* glassy Si0.77Y0.18Ca0.05O0.873N0.658: r²SCAN+rVV10 (remark: a learned potential made the glass) harmonic specific heat at 500 K 0.806 J/(g K), harmonic specific heat at 600 K 0.856 J/(g K)
* glassy 62.1SiO2–24.2La2O3–13.7ZrO2 (mol%): r²SCAN+rVV10 (remark: a learned potential made the glass) harmonic specific heat at 500 K 0.555 J/(g K), harmonic specific heat at 600 K 0.580 J/(g K)